First-principles data

Q: What does r2SCAN meta-GGA give for Ba$_2$AgAu (Amm2, #38)?
A: The energy of formation is -0.52 eV/atom.

Q: What does r2SCAN+D4 give for Cd$_3$Br$_2$F$_4$ (R-3m, #166)?
A: The energy of formation is -2.02 eV/atom.

Task: estimate the DFT (PBEsol) result for KLiCo$_2$O$_4$ (R-3m, #166).
Answer: energy of formation -1.38 eV/atom

Q: What does r2SCAN meta-GGA give for LiBeAlF$_6$ (P1, #1)?
A: The energy of formation is -3.51 eV/atom.

Q: What does r2SCAN+rVV10 give for alpha-NaOH (Cmcm, #63)?
A: The energy of formation is -1.46 eV/atom.
In experiments on NaOH (Cmcm), the formation enthalpy is -427.05 kJ/mol (298 K).

Q: What does r2SCAN meta-GGA give for ThP$_2$ (P2$_1$/m, #11)?
A: The energy of formation is -1.26 eV/atom.

Task: estimate the r2SCAN+rVV10 result for SrLa2Sn2As4 (P-3m1).
Answer: energy of formation -1.12 eV/atom

Task: estimate the r2SCAN meta-GGA result for KHCO2 (Imm2).
Answer: energy of formation -1.36 eV/atom

Q: What does DFT (PBEsol) give for MgOs$_2$Si (Fm-3m, #225)?
A: The energy of formation is 0.00 eV/atom.

Q: What does r2SCAN meta-GGA give for ordered Na$_{0.5}$Li$_{2.5}$Sn (I4$_1$/amd, #141)?
A: The energy of formation is -0.37 eV/atom.

Q: What does r2SCAN+D4 give for (NO$_2$)H$_3$F$_4$ (R3, #146)?
A: The energy of formation is -1.18 eV/atom.

Task: estimate the r2SCAN meta-GGA result for NaRu2P2 (I4/mmm).
Answer: energy of formation -0.70 eV/atom

Task: estimate the r2SCAN meta-GGA result for rock-salt CrN (Fm-3m).
Answer: energy of formation -0.86 eV/atom
Experimentally, it has a formation enthalpy of -123 kJ/mol (298 K).

Q: What does r2SCAN+rVV10 give for SnGeSe2 (Pmc21)?
A: The energy of formation is -0.34 eV/atom.

Q: What does r2SCAN meta-GGA give for Na$_2$CO$_3$ (C2/c, #15)?
A: The energy of formation is -1.83 eV/atom.
In experiments on Na2CO3 (C2/m), the formation enthalpy is -1.954 eV/atom (298 K).

Task: estimate the r2SCAN+rVV10 result for LiScCdP2 (P3m1).
Answer: energy of formation -0.93 eV/atom

Task: estimate the DFT (PBEsol) result for CuZr$_3$Te$_6$ (C2/m, #12).
Answer: energy of formation -0.77 eV/atom

Task: estimate the r2SCAN meta-GGA result for CuAlSi$_2$As$_4$ (Pc, #7).
Answer: energy of formation -0.22 eV/atom

Task: estimate the DFT (PBEsol) result for CaHo$_3$Ni$_4$B$_{16}$ (I4mm, #107).
Answer: energy of formation -0.57 eV/atom

Q: What does r2SCAN+rVV10 give for KSr2TaO5 (Immm)?
A: The energy of formation is -3.04 eV/atom.

Q: What does r2SCAN meta-GGA give for CaY$_2$Co$_2$ (R-3m, #166)?
A: The energy of formation is -0.10 eV/atom.

Task: estimate the r2SCAN meta-GGA result for ZrSnF$_6$ (Fm-3m, #225).
Answer: energy of formation -3.35 eV/atom

Q: What does r2SCAN+U give for LuTiO$_3$ (Pnma, #62)?
A: The energy of formation is -3.56 eV/atom.

Task: estimate the r2SCAN meta-GGA result for YC$_2$ (Cmcm, #63).
Answer: energy of formation -0.33 eV/atom
Experimentally, YC2 (tetragonal, I4/mmm) has a formation enthalpy of -113 kJ/mol (298 K).